Calculated properties

r2SCAN+rVV10 predicts that a single Rh atom adsorbed on Ag(100) has a shortest adatom–Ag bond length at the saddle point of the hop with the lowest activation energy of 2.56 Å, a height above the topmost atom of the clean surface at the saddle point of the lowest-barrier hop of 1.87 Å, a net Bader charge at the saddle point of the lowest-energy hopping path of -0.04 e and an unsigned Hirshfeld spin moment of the adatom in the transition state for the easiest hop of 1.39 Bohr magnetons.